Simulation summary

When rhombohedral Ti2Ru3Sb2 (R3m) is calculated with DFT-r2SCAN, the isochoric specific heat at 298 K is 0.252 J/(g K).